Within r2SCAN+rVV10, Ba4GeAs4 (P-43n) is found to have a density of 5.09 g/cm³, an energy above competing phases of -13 meV/atom and a cohesive energy of 4.01 eV/atom. In the lab, it shows a density of 5.04 g/cm³ (single crystal, measured density). Within r²SCAN, β-silver selenide is found to have a density of 8.12 g/cm³, an energy above competing phases of -60 meV/atom, a cohesive energy of 2.89 eV/atom and a states at Fermi level of 0.02 per eV per atom. Experiment gives it a density of 8 g/cm³ and a cohesive energy of 2.91 eV per atom (heats of formation). Within r²SCAN, CuZn2F5 (copper zinc fluoride) (Cmcm) is found to have a density of 4.95 g/cm³, an energy above competing phases of 163 meV/atom and a cohesive energy of 3.53 eV/atom. Within r²SCAN, Mn2Cr3O12 (P21/c) is found to have a density of 3.26 g/cm³, an energy above competing phases of 44 meV/atom and a cohesive energy of 4.85 eV/atom. Within r2SCAN+rVV10, CuCd2InSe4 (copper cadmium indium selenide) (I-42m) is found to have a density of 5.69 g/cm³, an energy above competing phases of 8 meV/atom and a cohesive energy of 3.15 eV/atom. Within r²SCAN, φ-Al10Mn3 is found to have a density of 3.75 g/cm³, an energy above competing phases of -12 meV/atom, a cohesive energy of 3.72 eV/atom and a states at Fermi level of 0.33 per eV per atom. Experiment gives it a density of 3.708 g/cm³ (X-ray). Within r²SCAN, TcCuAl2 (P4/mmm) is found to have a density of 6.74 g/cm³, an energy above competing phases of -12 meV/atom, a cohesive energy of 4.76 eV/atom and a states at Fermi level of 0.30 per eV per atom. Within r²SCAN, CoAsS (Pmn21) is found to have a density of 6.25 g/cm³, an energy above competing phases of -65 meV/atom and a cohesive energy of 4.00 eV/atom. Experiment gives CoAsS (cobaltite, Pca21) a density of 6.33 g/cm³ (from specific gravity).